First-principles data

- trigonal Hf2NI2 (P-3c1): r2SCAN+rVV10 formation energy -1.11 eV per atom
- CsC8Te (P-1): r2SCAN+rVV10 volume per atom 17.4 A^3/atom
- Ca4Mg3Zn8Os(CO3)16 (R-3): the study of doping limits (r2SCAN, against HSE06's band edges) E_pin(p-type) − E_VBM -1.64 eV, n-type dopability limit below the conduction-band minimum (CBM) 3.82 eV
- hexagonal Ba2AgAsS (P6_3/mmc): r2SCAN+rVV10 volume per atom 29.5 A^3/atom
- rhombohedral GaNb7O12 (R3): r2SCAN meta-GGA volume per atom 13.3 A^3/atom
- orthorhombic Ti2CoPd5 (Pmmm): r2SCAN meta-GGA maximum atomic magnetic moment μ_max 1.53 μB, μ0M 0.07 T, absolute value of the spin polarization at EF 82 %, energy of the lowest non-ferromagnetic order relative to the ferromagnetic state 11 meV per magnetic atom
- hexagonal Ca9Sb2(BO3)3As (P6_3/mcm): r2SCAN meta-GGA bulk modulus B0 68 GPa
- tetragonal Ba2Sc8Ir5Pd3 (I4/mmm): DFT (PBEsol) mass per unit volume 8.74 g cm⁻³, energy relative to competing phases 60 meV per atom, DOS at EF 0.52 per eV per atom
- rhombohedral LuCuZnSe3 (R3m): r2SCAN meta-GGA formation energy -1.18 eV per atom
- monoclinic Co16CP15 (Cm): DFT (PBEsol) shear elastic modulus 118 GPa, modulus of elasticity in tension 300 GPa
- monoclinic KLiO(101) slab (C2/m): r2SCAN meta-GGA (remark: a learned potential puts a cut that couldn't be used 0.13 J/m² lower) semilocal electron affinity χ = E_vac − EC 0.04 eV, ionisation potential from a semi-local functional 2.80 eV
- trigonal Li13MgScZr6N14 (P3): HSE06 hybrid DFT theoretical band gap with SOC 2.87 eV
- orthorhombic ordered Mg0.25Zn0.75O (Pmn2_1): r2SCAN meta-GGA volume per atom 11.8 A^3/atom
- tetragonal BiInO4 (P-42_1m): HSE06 hybrid DFT theoretical electronic band gap 0.80 eV
- cubic Ag4Zn2Br7Cl (P-43m): r2SCAN meta-GGA net magnetic moment μ 0.00 μB per atom
- orthorhombic MnPd2 (Pnma): r2SCAN meta-GGA bulk modulus B0 154 GPa
- orthorhombic AlSiCN (Pmn2_1), Cu interstitial defect: r2SCAN, against HSE06's band edges donor ionization energy ΔED from the conduction band edge 0.78 eV, ionisation energy of the defect's deepest level with respect to the closer band edge 0.78 eV
- orthorhombic Ba7Ge2S6 (Imm2): HSE06 hybrid DFT theoretical direct gap Eg^dir 1.79 eV, theoretical band gap with SOC 1.49 eV
- monoclinic KBa7V4O16TeI(112) slab (Cm): r2SCAN meta-GGA (remark: perhaps lowered by a distortion) surface energy 0.52 J/m²
- Y2ZrO5 (Pnma): r2SCAN meta-GGA mass per unit volume 5.25 g cm⁻³, energy relative to competing phases 41 meV per atom, cohesive energy 7.33 eV per atom
- Ni3Ga3Al (I41/acd): r2SCAN meta-GGA formation energy -0.47 eV per atom
- monoclinic ZnGaAlTiN4 (Pc): r2SCAN meta-GGA bulk modulus B0 188 GPa
- orthorhombic AcInO3(001) slab (Pnma): r2SCAN meta-GGA surface energy 1.21 J/m²
- tetragonal W2Ni9Pt (I4/mmm): r2SCAN meta-GGA bulk modulus B0 254 GPa
- orthorhombic CeHf2ON3 (Pnma): r2SCAN meta-GGA bulk modulus B0 196 GPa
- CdPtO2(OH)2 (C2/m): r2SCAN meta-GGA net magnetic moment μ 0.00 μB per atom
- triclinic (H2S)(As4S4) (P-1), non-spin-polarized: r2SCAN+rVV10 formation energy -0.16 eV per atom
- Mg3In2AlP3Se2S (Pmn21): HSE06 hybrid DFT theoretical direct gap Eg^dir 2.43 eV
- tetragonal Cu2ZnHfTe4 (I-4), H interstitial defect: the study of a defect (r2SCAN, against HSE06's band edges) E_form (mid-gap Fermi level, growth conditions favoring the defect) 1.43 eV
- orthorhombic CaVO3 (Pnma), (121) surface: r2SCAN meta-GGA surface energy 1.10 J/m²
- orthorhombic Ag2PdCl4 (Pbca): G0W0@r2SCAN (with r2SCAN's spin-orbit coupling added) theoretical min. direct gap (G0W0, incl. SOC) 2.75 eV, smallest vertical gap minus band gap by single-shot GW including spin-orbit effects 0.07 eV
- cubic LiReO3 (Im-3): r2SCAN meta-GGA formation energy -1.83 eV per atom